[r2SCAN+rVV10] single Cu adatom on Al(111) with Ag in a quarter of its top layer (remark: the added element's arrangement is assumed): minimum adatom–Al distance in the ground-state adsorption geometry = 2.38 Å, elevation above the unadsorbed surface's outermost atom at the energetically lowest site = 1.65 Å, adatom spin moment magnitude (Hirshfeld) at the preferred adsorption site = 0.00 Bohr magnetons